Calculated properties

Within r2SCAN+U, with Gd³⁺ and U = 5 eV, GdO3Sc (Pnma) (U: 5, valence: 3) is found to have a position of the highest occupied 4f level (r2SCAN+U) of -4.9 eV and a lowest empty 4f level in r2SCAN+U of 7.0 eV.